DFT-r2SCAN gives the (20-1) facet of PtSi4Zr4 (No. 12) a work function of 3.23 eV.